DFT-r2SCAN predicts that MnP-type NiSi (Pnma) (+2% biaxial strain in the (100) plane, other dimensions held) has a calculated band gap of 0.00 eV. Measurements on unstrained NiSi (Pnma) find a band gap of 0 eV (metallic, no gap). evGW0@r²SCAN gives Ga5P4Sb (R3m) (at 6 GPa) (remark: doubtful) a calculated smallest direct gap of 1.066 eV. DFT-r2SCAN gives InFeAg₂O₄ (C2/m) a mean electron effective mass of 0.46 electron masses. mBJ gives ZnGa2STeSe2 (P1) a hole mass (harmonic mean over directions) of 0.479 m_e. MACE-MPA-0 (machine-learned potential) gives VNi5 (P4/mmm) (remark: without LO-TO splitting) a highest zone-center phonon frequency of 265 cm⁻¹. rVV10 predicts that SnGePb (P3m1) has a volume of 35.2 Å³ per atom. HISS gives RuIrMoW (Pmmm) a density of states within about 0.2 eV of the Fermi level of 0.524 states/eV per atom and a mean Fermi velocity of 7.875 10⁵ m/s. DFT-HSE06 gives Co₂LuLaSi₂ (Imma) (+2.4% uniaxial strain parallel to [100]) (remark: doubtful) a calculated smallest direct gap of 0.530 eV. DFT-PBEsol gives In₃NiPd (P3m1) a bulk modulus of 110 GPa. DD-RSH-CAM predicts that SnSiO4 (Cmmm) (+3% biaxial strain in the (010) plane, other dimensions held) has a calculated band gap of 4.49 eV. MACE-MPA-0 (machine-learned potential) gives SnPdZr (P6₃mc) an elastic constant C44 of 65.28 GPa, a Poisson's ratio (Hill average) of 0.294, a longitudinal speed of sound in a polycrystal of 4.383 km/s, a transverse speed of sound in a polycrystal of 2.366 km/s and an elastic Debye temperature of 287.7 K. DFT (LDA) gives BiIn₂Au₂Sb (P4̄m2) (+3% biaxial strain parallel to (001)) a density of states within about 0.2 eV of the Fermi level of 0.355 states/eV per atom and a mean in-plane stress, positive in tension of 3.062 GPa.